First-principles data

MgO in Fm-3m, V on Mg's site, charge +1, 2 unpaired electrons, no free-carrier scattering, 1e20 defects/cm³ by r2SCAN + T-matrix and Boltzmann transport (remark: this method missed its lab check on dopants that give free carriers; leaves out scattering by the defect's spin or reorientation) → κ_lat at room temperature with the defects modeled as pure mass disorder 47.7 W m-1 K-1
[Pb(C3H2O4)2(H2O)]²⁻ dissolved in water, distorted seesaw, singlet, ligand bound by 3 carboxyl O; ligand, in any protonation state: malonate by ωB97M-V/SMD//B3LYP-D4 with no outer waters → highest occupied orbital eigenvalue εH -9.398 eV, LUMO eigenvalue (state may have diffuse character) 0.857 eV, continuum solvation energy -762.0 kJ/mol, dipole moment μ about the centre of mass 17.57 D
oxidation of the Si–H bond in the SiGe cluster model SiH(GeH3)2–H by H2O2 in aqueous solution, 3 further explicit waters, etchant at 1 mol/L, an alternative to the lowest path found, one-step oxidation by ωB97M-V/C-PCM//B3LYP-D4 (remark: this method missed its lab check) → maximum Gibbs energy rise from the reactants or any minimum to a later transition state at 25 °C 155.5 kJ/mol
the gas-phase dissociative ionization e⁻ + Ni(MeCp)(OH) → Ni(OH)⁺ + MeCp + 2 e⁻ by CCSD(T)//ωB97X-D3(BJ) (remark: not checked against measurements) → 0 K thermochemical threshold energy 12.25 eV
amorphous InGaZnO4 with 6.9 OH groups/nm², surface Ga atom (bonded to 4 O, and to O of the adsorbate; 2.3 Å below the adsorbate-free surface's top heavy atom) beside the adsorbed product of the step O-GaEt2* + H2O → O-GaEt(OH)* + C2H6 (earlier: GaEt3 binds at O-H and loses Et as C2H6), coverage 0.86 per nm² by HSE06 ΔSCF on r2SCAN+rVV10 geometries (remark: its lab check passed, but had no case like this; one small patch, and a learned potential made the glass; the surface is metastable, as it has a lower form; its calibration, in a metal, may not carry over; the product may have lower forms) → Ga 2p3/2 BE (vs. E_vac of the adsorbate-free surface, one-point calibration to experiment) 1122.10 eV
a-In–Ga–Zn–O with cation ratio In:Ga:Zn = 2:1:1, In atom (bonded to 5 O; 3.90 Å from the defect) at an O vacancy with one H 2.3 Å away (charge -1; as H on metal; the missing O was bonded to 1 In, 1 Ga and 1 Zn; the metals nearest to the vacant site are Ga at 1.6 Å, In at 1.8 Å, Zn at 2.6 Å, Zn at 2.9 Å and Ga at 3.4 Å) by r2SCAN (remark: not checked against measurements; a learned potential made the glass; metals trap two of the electrons, and in HSE06 such forms are almost never as stable as charge +1; without the cell's charged background, about 0.2 eV higher per unit of positive charge; with the core hole its sign may differ) → In 1s binding energy shift in the initial-state approximation, relative to the In mean in the pristine film -0.11 eV, initial-state In 1s core-level binding energy shift relative to the same atom in the defect-free structure -0.11 eV
amorphous Ga2O3, O atom (bonded to 3 Ga; 3.03 Å from the defect) at interstitial H (charge -1; as H on metal; nearest metals Ga at 1.6 Å, Ga at 1.8 Å, Ga at 3.3 Å, Ga at 3.3 Å and Ga at 3.4 Å) by HSE06 on r2SCAN geometries (remark: such values missed their lab check; a learned potential made the glass; usually not the lowest form at this charge) → ¹⁷O C_Q 4.82 MHz
amorphous ternary oxide containing indium and zinc in a mole ratio of 1 to 2, Zn atom (neighbours O at 1.89, 2.01, 2.02 and 2.03 Å; nearest metal Zn at 2.72 Å; 2.65 Å from the defect) at an O vacancy (charge +2; the missing O was bonded to 1 In and 3 Zn; nearest metals Zn at 1.9 Å, Zn at 2.3 Å, In at 2.3 Å, Zn at 2.6 Å and Zn at 2.9 Å) by r2SCAN (remark: not checked against measurements; a learned potential made the glass; without the cell's charged background, about 0.2 eV higher per unit of positive charge; with the core hole its sign may differ) → Zn 1s binding energy shift in the initial-state approximation, relative to the Zn mean in the pristine film 0.12 eV, initial-state Zn 1s core-level binding energy shift relative to the same atom in the defect-free structure -0.64 eV
reaction Cu(C2H5)* → Cu* + C2H5* on Al/Cu-terminated θ-CuAl2(101) by harmonic transition-state theory on r2SCAN+rVV10//rev-vdW-DF2 (remark: the same calculation in rev-vdW-DF2 missed its lab check on barriers) → log10 kf(200 °C) in s⁻¹ 11.9, log10 kf(300 °C) in s⁻¹ 12.0, log10 kf(400 °C) in s⁻¹ 12.1, common logarithm of the rate constant of the back reaction in s⁻¹ per site, at 300 °C and unit coverages 9.9
NbC in Fm-3m, vacancy-mediated migration of Ni, on Nb's site, paired with a vacancy of Nb by RPBE on r2SCAN geometries (remark: the same calculation in r2SCAN missed its lab check; the ideal crystal is unstable in this method; a lower path may be missing) → Q at fixed vacancy concentration 3.54 eV
MgZnO2 (Pmc21) with 12.5% of the Zn sites occupied by W (2.6×10²¹ cm⁻³), ordered alloy, periodic array of neutral dopants, at the undoped r2SCAN lattice, site symmetry m, no spin-orbit coupling by HSE06 on r2SCAN geometries (remark: not checked against measurements; the host is distorted throughout the cell; another form is close in energy, and other methods may prefer it; the valence band edge is ill-defined) → average position of the lowest minority-spin W d state in the conduction band above E_VBM 6.25 eV, bottom of the lowest-lying minority-spin tungsten d band in the conduction band above the valence-band edge 5.58 eV, E_top − E_VBM of the lowest minority-spin W d resonance in the conduction band 6.89 eV, occupation of the lowest minority-spin W d level in the conduction band 0.0 %, W-projected weight of the lowest spin-minority W d state in the conduction band 60 %
N on O's site near the interface of amorphous Al2O3 on amorphous InGaZn4O7, 6.4 Å into the amorphous InGaZn4O7 from interface 1 by HISS (remark: one site in one model; a metastable level in HSE06; a nearby site is lower; a lower state of another sort isn't counted; includes a wider rearrangement of the stack; the same calculation in HSE06 missed its lab check) → thermodynamic charge-state transition energy (+5/+4) measured from the valence band top of amorphous InGaZn4O7 1.97 eV